{"compound": "Mo(CH₃)F₅* + H* → MoF₅* + CH₄* on Mo(111)", "method": "rev-vdW-DF2", "remark": "a much lower path may exist; further bonds break past the saddle", "r(Mo···C) of the scissile bond in the transition structure [Å]": 2.24, "C···H distance in the TS geometry (bond making) [Å]": 1.66, "TS imaginary mode frequency with a frozen slab (absolute value) [cm⁻¹]": 363, "net QTAIM charge on the adsorbate in the transition state [e]": -1.99, "zero-point vibrational energy correction to the forward reaction barrier [eV]": 0.05}